Calculated properties

r2SCAN+rVV10 with HSE06 band edges run on MgBeSn2As4 in No. 82, Al_Be defect, Δμ at the growth limit of lowest defect ΔHf finished: formation energy at the VBM for charge state +1 = -0.58 eV, formation energy at the VBM for charge state 0 = 0.67 eV
r2SCAN+rVV10 with HSE06 band edges run on rhombohedral antimony triiodide in No. 148, Cr_Sb defect finished: number of unpaired electrons in the 0 charge state = 3, number of unpaired electrons in the -1 charge state = 4